## K<sub>2</sub>Li<sub>4</sub>SbAs in Pmm2
AM05 results
enthalpy of formation: -0.53 eV/atom

## LuScO3 in Pnma
SevenNet-0 (machine-learned potential) results
enthalpy of formation: -3.61 eV/atom

## MgHgZnTe<sub>3</sub> in Cm
SevenNet-0 (machine-learned potential) results
enthalpy of formation: -0.52 eV/atom

## Ti<sub>2</sub>NiPd<sub>5</sub> in I4/mmm
DFT-r2SCAN results
enthalpy of formation: -0.60 eV/atom